Computed values

r²SCAN+rVV10 predicts that YZnGe (P63/mmc) has an interfacial adhesion work with MgO(001) computed using r2SCAN+rVV10 of 0.83 J/m² and a r2SCAN+rVV10 wetting ratio with MgO(001) of 0.28.
r²SCAN+rVV10 gives orthorhombic Mo₂C an interfacial adhesion work with MgO(001) computed using r2SCAN+rVV10 of 1.39 J/m², an interfacial energy with MgO(001) (r2SCAN+rVV10) of 3.22 J/m² and a r2SCAN+rVV10 wetting ratio with MgO(001) of 0.21.